Calculated properties

At the hybrid DFT (HSE06) level, Al on Hf's site next to N on O's site in HfO2 (space group Pca21) (charge +1, spin 1/2, on the O site with 3 Hf at a mean 2.10 Å, about C1 symmetry, nucleus: Hf with 7 O at 2.09 to 2.29 Å, 3.12 Å from the atom with the most spin) (remark: the electron may be partly the host's own; the isotropic part lacks core polarization) shows an A_iso(¹⁷⁷Hf) of 23.6 MHz and a ¹⁷⁷Hf anisotropic hyperfine parameter b (A∥ = a + 2b) of 2.11 MHz.
According to PBEsol on HSE06 geometries, a Mn-for-Hf substitution in ordered Hf₀.₅Zr₀.₅O₂ (space group Pc) (polar orthorhombic phase, Hf and Zr in alternate (001) planes, charge +1, spin 2, about C1 symmetry, nucleus: Hf with 7 O at 2.02 to 2.35 Å, 3.32 Å from the atom with the most spin) (remark: hardly checked against measurements for such a metal; a state with opposed spins is lower; the ground state is unsure; the isotropic part lacks core polarization) has an A_iso(¹⁷⁷Hf) of 3.02 MHz and a ¹⁷⁷Hf anisotropic hyperfine parameter b (A∥ = a + 2b) of 0.31 MHz.